Simulation summary

At the r2SCAN+rVV10 level, P42/mnm SnO2(110) with a F-43m ScPdSb(110) overlayer shows a W_sep of 1.68 J/m², a shortest interatomic distance across the interface of 2.01 Å and an interfacial dipole of -1.52 eV.
According to r2SCAN+rVV10, P2/c ScNbO4(010) with an I4/mmm SrO2(001) overlayer has a W_sep of 1.01 J/m², a shortest interatomic distance across the interface of 2.38 Å and an interfacial dipole of -0.860 eV.
At the r2SCAN+rVV10 level, Pnma SnS(100) on Cmcm InI(001) shows a W_sep of 0.357 J/m², a shortest interatomic distance across the interface of 3.28 Å and an interfacial dipole of -0.308 eV.
According to r2SCAN+rVV10, Pn-3m Cu2O(111) with a Pmc21 AlGaN2(110) [wurtzite (10-10)] overlayer, fit 2 has a W_sep of 2.51 J/m², a shortest interatomic distance across the interface of 1.79 Å and an interfacial dipole of 0.0209 eV.
According to r2SCAN+rVV10, Fm-3m BaF2(111) with a Fd-3m Si(111) overlayer has a W_sep of 1.06 J/m², a shortest interatomic distance across the interface of 1.74 Å and an interfacial dipole of 2.55 eV.
At the r2SCAN+rVV10 level, P42/nmc ZrO2(001) with a F-43m GaAs(100) overlayer shows a W_sep of 0.516 J/m², a shortest interatomic distance across the interface of 1.96 Å and an interfacial dipole of 0.454 eV.
According to r2SCAN+rVV10, F-43m InAs(111)A with a P6222 NbGe2(0001) overlayer (remark: this method failed a lab check: work of separation) has a W_sep of 1.49 J/m².
At the r2SCAN+rVV10 level, Fm-3m Ir(100) with an I4/mmm In(110) overlayer, fit 3 shows a W_sep of 3.81 J/m², a shortest interatomic distance across the interface of 2.69 Å and a contact potential of -1.62 eV.
According to r2SCAN+rVV10, P21/m MoTe2(001) with a Cmcm NbB(001) overlayer has a W_sep of 1.23 J/m², a shortest interatomic distance across the interface of 2.72 Å and a contact potential of -1.27 eV.
According to r2SCAN+rVV10, R-3m Ba3P2O8(0001) with a R-3c Ga2O3(01-12) overlayer has a W_sep of 0.764 J/m², a shortest interatomic distance across the interface of 1.91 Å and an interfacial dipole of 2.19 eV.
According to r2SCAN+rVV10, Fd-3m Ge(110) on R-3m SrZrN2(10-14) has a W_sep of 1.18 J/m², a shortest interatomic distance across the interface of 1.95 Å and an interfacial dipole of 2.40 eV.
At the r2SCAN+rVV10 level, Pm-3m NdZn(100) on P4mm BaTiO3(100) (remark: this method failed a lab check: work of separation) shows a W_sep of 2.98 J/m².
According to r2SCAN+rVV10, P6/mmm AlB2(10-11) on I-42m Cu2HgSiTe4(110), fit 3 (remark: this method failed a lab check: work of separation) has a W_sep of 1.10 J/m².
At the r2SCAN+rVV10 level, C2/m MnPS3(001) with a Fd-3m HfW2(111) overlayer (remark: this method failed a lab check: work of separation) shows a W_sep of 3.25 J/m².
At the r2SCAN+rVV10 level, Ni(111)/SrHfO3(001) (orthorhombic perovskite structure) (remark: this method failed a lab check: a work of adhesion's change between two substrates) shows a W_sep of 1.55 J/m², a work of adhesion (lesser of the work of separation and twice the metal surface energy) of 1.55 J/m² and a wetting angle of 112 degrees.
According to r2SCAN+rVV10, Pna21 MgGeN2(010) with a P42/mbc SeO2(100) overlayer has a W_sep of 0.665 J/m², a shortest interatomic distance across the interface of 1.78 Å and an interfacial dipole of 0.148 eV.
According to r2SCAN+rVV10, Pm-3m PbTiO3(100) on Pm-3m BaSnO3(110), fit 2 has a W_sep of 2.02 J/m², a shortest interatomic distance across the interface of 1.84 Å and an interfacial dipole of -0.593 eV.
According to r2SCAN+rVV10, Fm-3m Au(100) with a Cmcm NiB(010) overlayer has a W_sep of 3.23 J/m², a shortest interatomic distance across the interface of 2.33 Å and a contact potential of 0.0206 eV.
At the r2SCAN+rVV10 level, R-3 Ba2BiSbO6(11-20) on I-42d CuInS2(101), fit 2 shows a W_sep of 1.04 J/m², a shortest interatomic distance across the interface of 2.12 Å and an interfacial dipole of -1.55 eV.
According to r2SCAN+rVV10, Pbcn V2C(010) with a P-6m2 MoP(10-11) overlayer has a W_sep of 4.27 J/m², a shortest interatomic distance across the interface of 1.92 Å and a contact potential of 0.978 eV.
According to r2SCAN+rVV10, I-42d AgInSe2(101) with a P4/nmm SrHBr(001) overlayer has a W_sep of 0.163 J/m², a shortest interatomic distance across the interface of 3.20 Å and an interfacial dipole of -0.0800 eV.
According to r2SCAN+rVV10, P63/mmc Co(0001) with a Fm-3m Pt(111) overlayer, fit 3 has a W_sep of 4.58 J/m², a shortest interatomic distance across the interface of 2.42 Å and a contact potential of 0.759 eV.
According to r2SCAN+rVV10, F-43m GaAs(111)B with a Fm-3m Cs2TeBr6(111) overlayer has a W_sep of 0.269 J/m², a shortest interatomic distance across the interface of 2.36 Å and an interfacial dipole of 0.441 eV.
According to r2SCAN+rVV10, Fm-3m PbS(100) with an I4mm Pb2ZrTiO6(110) [perovskite (100)] overlayer has a W_sep of 1.35 J/m², a shortest interatomic distance across the interface of 2.56 Å and an interfacial dipole of -0.341 eV.